Crystal, System, Method, Energy of mixing from SiP and SiAs as such sheets [meV/atom]
Si3AsP2, isolated sheet, DFT-LDA, 4.179
Si2AsP, isolated sheet, DFT (PBE), 4.289